Relaxed structures from a DFT study of Ge on Si's site next to Sn on Si's site in SiO2 (P3221)

They can include metastable forms, forms that only their symmetry keeps from distorting, and reference structures, such as a clean host or a free molecule. Many lattices were held, and may come from another functional. Learned potentials proposed many of the starting structures, and made any amorphous part.

A supercell with the defect (1 Ge, 96 O, 46 Si and 1 Sn atoms, charge -1, net moment 1 μB), relaxed in HSE06:
144
Lattice="-12.2981 4.2602 0 -2.4596 -12.7805 0 7.3788 4.2602 10.8321" pbc="T T T"
Si -6.031 -10.518 0.018
Si -8.518 -6.289 0.05
Si -11.013 -2.069 0.003
Si -8.545 2.289 0.009
O -4.578 -10.286 0.65
O -7.047 -6.009 0.646
O -2.186 -6.008 0.597
O -9.554 -1.836 0.645
O -12.008 2.446 0.625
O -7.079 2.513 0.644
O -4.634 -1.8 0.652
O -11.734 -5.44 1.094
O -7.087 -2.53 1.139
O -2.173 -2.549 1.108
O -4.607 -6.751 1.151
O -12.026 -2.476 1.175
O -9.534 1.733 1.164
O -4.605 1.816 1.177
O -2.102 -11.033 1.349
O -9.457 -6.789 1.256
Si -3.58 -10.779 1.835
Si -6.053 -6.512 1.811
Si -1.202 -6.521 1.77
Si -8.531 -2.281 1.806
Si -3.607 -2.293 1.796
Si -10.994 1.992 1.79
Si -6.068 2.042 1.803
Si -10.854 -6.406 1.996
O -1.713 -7.892 2.427
O -11.557 -7.808 2.417
O -6.576 0.655 2.446
O -6.571 -7.891 2.46
O -4.105 -3.659 2.491
O -9.01 -3.648 2.507
O -11.503 0.618 2.46
O -1.735 0.638 2.458
O -1.127 -5.385 2.925
O -3.539 -1.167 2.947
O -8.448 -1.12 2.924
O 1.368 -1.115 2.914
O -3.624 -9.644 3.003
O -5.99 -5.396 2.975
O -6.02 3.168 2.96
O -10.581 -5.598 3.372
Si -7.52 -8.497 3.615
Si -2.631 -8.526 3.586
Si -5.058 -4.267 3.645
Si -0.166 -4.279 3.587
Si -7.52 0.018 3.585
Si -2.636 -0.008 3.609
Si -10.016 4.305 3.556
Si -9.801 -4.26 3.773
O -3.526 -7.348 4.218
O -1.08 -3.126 4.241
O -8.462 1.147 4.238
O -8.419 -7.334 4.27
O -5.989 -3.116 4.275
O -3.591 1.098 4.286
O 1.332 1.125 4.276
O -10.817 -3.157 4.351
O 0.752 -4.928 4.743
O -6.583 -0.612 4.733
O -9.068 3.659 4.697
O -1.691 -9.14 4.751
O -4.171 -4.908 4.832
O -1.693 -0.631 4.762
O -4.144 3.617 4.763
O -8.761 -4.743 4.912
Si -3.607 -6.294 5.426
Si -6.088 -1.979 5.42
Si -1.169 -2.009 5.4
Si -3.661 2.233 5.429
Si -8.556 2.295 5.369
Si 1.268 2.26 5.412
Si 1.319 -6.254 5.453
Si -8.451 -6.234 5.454
O -7.109 2.584 6.019
O -6.989 -6.144 6.104
O -2.16 -6.025 6.078
O -9.558 -1.665 6.122
O -4.638 -1.724 6.073
O 0.273 -1.749 6.063
O -2.222 2.468 6.107
O 2.715 2.496 6.074
O -2.178 -2.525 6.542
O 2.733 -2.463 6.525
O -7.084 6.088 6.549
O -4.561 -6.936 6.558
O 0.298 -6.764 6.592
O -7.12 -2.442 6.56
O -4.694 1.744 6.566
O 0.254 1.777 6.572
Si -6.017 -6.77 7.22
Si -1.153 -6.517 7.238
Si -3.634 -2.309 7.198
Si 1.298 -2.23 7.211
Si -6.159 1.993 7.183
Si 3.757 2.026 7.205
Si -8.548 -2.215 7.268
Si -1.187 1.998 7.25
O -4.151 -3.735 7.731
O -6.767 0.613 7.726
O 3.188 -7.871 7.841
O -4.157 4.611 7.751
O -1.667 -7.896 7.889
O 0.781 -3.602 7.875
O -1.678 0.613 7.909
O 3.281 0.634 7.867
O -1.062 -5.392 8.388
O -3.515 -1.217 8.388
O 1.385 -1.099 8.357
O -6.084 3.03 8.421
O -1.091 3.132 8.398
O 3.805 3.143 8.366
O -5.952 -5.821 8.498
O 3.781 -5.386 8.452
Si 2.308 -8.523 9.021
Ge -5.224 -4.327 8.983
Si -0.122 -4.259 9.04
Si -2.607 -0.059 9.049
Si 2.311 0.042 9.014
Si -7.623 0.1 9.011
Si -5.08 4.15 8.998
Si -0.156 4.276 9.044
O -6.543 -3.285 9.323
O 3.699 -2.972 9.54
O 1.359 1.195 9.613
O -5.961 5.345 9.623
O 1.381 -7.411 9.723
O -1.066 -3.155 9.727
O -3.57 1.059 9.689
O -1.077 5.433 9.672
O 5.7 3.571 10.138
O 0.842 -4.89 10.165
O -1.664 -0.666 10.204
O 3.194 -0.538 10.234
O -6.677 -0.279 10.226
O -4.125 3.566 10.155
O 0.765 3.657 10.218
O -4.148 -4.821 10.276
Sn -5.787 -1.959 10.736
Si 3.727 -1.956 10.794
Si 6.23 2.203 10.785
Si 1.293 2.261 10.823
